Simulation summary

MgPdSi2Sr (I-4m2)
functional: r2SCAN+D3(BJ)-ATM
mean atomic volume: 19.5 A^3/atom

InTi5 (P2/m)
functional: optB88-vdW
density of states within about 0.4 eV of the Fermi energy: 1.378 states/eV per atom